C5H6O7U (space group P21) by DFT-HSE06 → computed Eg (monolayer) 4.63 eV
beta-gallium(III) oxide, In incorporated on the Ga sublattice neighboring Ca incorporated on the Ga sublattice by DFT-r2SCAN → ε(0/-1) − Ev 0.19 eV